compound, symmetry, case, functional, remark, result
α-Al2O3, R-3c, "Cr on Al's site, charge +2, spin 1/2, about C1 symmetry, nucleus: Al with 6 O at 1.84 to 1.95 Å, 3.3 Å from the atom with the most spin", PBEsol on HSE06 geometries, -, ²⁷Al CQ 2.76 MHz; ∫(ρ↑ − ρ↓) dV over the atom's Voronoi cell 0.004 electrons
"EtSH adsorbed on Cu(100), with half a layer of Cl in fourfold hollows (c(2×2))", -, "adsorbed without dissociation, 0.99/nm²", vdW-DF2, not checked against measurements, adsorbate binding energy Eb (more negative = stronger binding) -0.32 eV
Si DB backed by three O atoms near the Si(001)/SiO2 interface, -, "3.1 Å into the amorphous SiO2 from interface 1, total charge 0, reaction: Si-Cl + H2O → Si-OH + HCl", HSE06, "one path at one site in one model; the top is that of the reactants' approach, before the bond breaks; the reactants have a lower arrangement; not checked against measurements", "Ea,fwd 0.30 eV"
"threefold-coordinated Si atom (two Si neighbors, one O neighbor, one dangling bond) near the substrate interface in Si(001)/SiO2/HfO2 model 2", -, "0.5 Å into the Si from interface 1, the upper (001) face of Si against SiO2, total charge -1, reaction: Si-H + H in a bond of the channel → bare Si + H2", r2SCAN, one path at one site in one model; the bonds that change differ from those named; an end point may not be fully relaxed; the reactants have a lower arrangement; the products have a lower arrangement; the same calculation in HSE06 missed its lab check, ΔE = E_final − E_initial 0.18 eV
silicon-doped AlSb (F-43m) with a dopant concentration of 5.4×10²⁰ atoms/cm³ (3.12% of the antimony replaced), -, "neutral dopants in a periodic supercell, lattice constants fixed at the undoped r2SCAN+rVV10 values, without SOC", HSE06 on r2SCAN geometries, this method missed its lab check, optical m* for p-type carriers 0.414 m₀; unscreened free-carrier plasma energy 1.34 eV
AbC–AbbA-stacked parallel van der Waals heterobilayer of GaSe-type InS on ZrSe2, -, "registry given bottom first, anions in caps, strained to a shared lattice constant a", r2SCAN+rVV10, not checked against measurements, valence band maximum at the Γ point with respect to the top-surface vacuum level -6.090 eV; share of the VBM partial charge density in layer 1 from the bottom 100 %; share of the VBM partial charge density in layer 2 from the bottom 0.00 %; E_CBM at M w.r.t. the vacuum above the top surface -5.158 eV; projected weight of the lowest-energy conduction band state on layer 1 from the bottom 99 %; projected weight of the lowest-energy conduction band state on layer 2 from the bottom 1 %
4H-SiC, -, "C-site Cd, polytype 4H, site C(h), charge state 0, 2 unpaired e⁻, defect conc. 1E20/cm³, avg. over directions", HSE06 (partly with r2SCAN force constants) + T-matrix and Boltzmann transport, "the same calculation in r2SCAN missed its lab check; leaves out scattering by the defect's spin or reorientation; from a small supercell, whose images affect the defect strongly", reduction in lattice thermal conductivity at 300 K 74 %; increase in thermal resistivity at 300 K 5.9 m K/kW
O2* splitting into 2 O* on Ru(0001) precovered with 3.1 Me-amd per nm², -, "1.59 nm² cell, Me-amd: N,N'-dimethylacetamidinate", optB88-vdW//rev-vdW-DF2, the same calculation in rev-vdW-DF2 missed its lab check on clean surfaces' barriers; any barrier to entering the layer is left out, "transition-state level on the energy profile, with the gas-phase reactant as zero -2.60 eV"
bond-breaking step that turns adsorbed RuH2(PF3)3 into adsorbed RuH(PF3)3 plus hydrogen adatom on Al/Ru-terminated RuAl(110), -, -, harmonic transition-state theory on optB88-vdW//rev-vdW-DF2, the same calculation in rev-vdW-DF2 missed its lab check on barriers, "lg(k_fwd/s⁻¹) at 200 °C 13.0; lg(k_fwd/s⁻¹) at 300 °C 13.1; lg(k_fwd/s⁻¹) at 400 °C 13.1; log₁₀(k_−1/s⁻¹), reverse step, per site with θ = 1 for each reacting adsorbate, T = 300 °C 10.6"
otherwise clean (11-20)-oriented InN surface, -, "reaction NH2* → NH* + H* (decomposition of an adsorbed fragment; the group's H moves to a surface N atom that is three or more bonds from its site, and its N atom bonds to a surface In atom that is two bonds from its site) at two bonded surface atoms (In-NH2 and N-H), 1.40 nm² surface cell", transition-state theory on r2SCAN+rVV10, this method missed its lab check on barriers, log10 k (k in s⁻¹) at 400 °C 5.4; log10 k (k in s⁻¹) at 550 °C 6.7; log10 k (k in s⁻¹) at 700 °C 7.5
gaseous S(OiPr)2, -, name: diisopropoxosulfur, ωB97M-V//ωB97X-D3(BJ), -, energy change of the cation on relaxation from the neutral geometry -0.69 eV
gaseous Re(HCOO)Cl4, -, -, r2SCAN-D4//ωB97X-D3(BJ), "the singlet is spin-contaminated, so the true gap may be twice this; strong spin-orbit coupling is left out", singlet–triplet energy difference (singlet minus triplet) 31.7 kJ/mol